Computed values

[PET-OMat-S (machine-learned potential)] In3Ag2Au3 (space group No. 193), substitutional zinc impurity at the silver site, 1/8 substitution: substitution energy = -0.05 eV
[DFT-PBEsol] cubic zinc monosulfide, substitutional silver impurity at the zinc site, 1/27 substitution (remark: doubtful): net spin moment of the cell = 0.233 μB, largest spin moment on one atom = 0.039 μB
[MACE-MPA-0 (machine-learned potential)] V4NiCoSe8 (space group No. 2): bulk modulus = 67 GPa
[DFT-r2SCAN] VHf4C5(001) (space group No. 139), 11.2 Å thick film: density of states within about 0.2 eV of the Fermi level = 0.253 states/eV per atom
[PET-MAD-S 1.6 (machine-learned potential)] SnPd3La (space group No. 74): bulk modulus = 85 GPa
[DFT-HSE06] Pt2Ge (space group No. 139), substitutional bismuth impurity at the germanium site, 1/8 substitution: substitution energy = 1.72 eV
[rVV10] Sb2AsS2 (space group No. 12), substitutional platinum impurity at the arsenic site, 1/6 substitution: density of states within about 0.4 eV of the Fermi level = 0.139 states/eV per atom
[DFT-HSE06] AgIr3Sc4(11-20) (space group No. 166), 4.6 Å thick film (remark: doubtful: it includes the strain energy of another functional's geometry): surface energy = 1.53 J/m²
[WC] zinc blende gallium monoarsenide (space group No. 216), substitutional iridium impurity at the gallium site, 1/16 substitution (remark: doubtful: it includes the strain energy of another functional's geometry): substitution energy = 2.17 eV
[rev-vdW-DF2] Mg2RuIn (space group P63/mmc), (0001) surface, 4.2 Å film: work function = 3.50 eV
[DFT-r2SCAN] Zn2TiMg (space group No. 123), neutral titanium-on-zinc antisite, 32-atom host supercell: mean outward shift of the defect site's first shell of neighbours = -0.015 Å, largest shift of a host atom = 0.095 Å
[DFT-PBEsol] Co5IrSc6 (space group No. 12), substitutional manganese impurity at the cobalt site (site 1 of 3), 1/15 substitution: lattice constant a = 4.407 Å, lattice constant b = 13.19 Å, lattice constant c = 6.171 Å, mean distance from the doped site to its 8 nearest neighbours = 2.722 Å, change in volume per atom = 0.713 %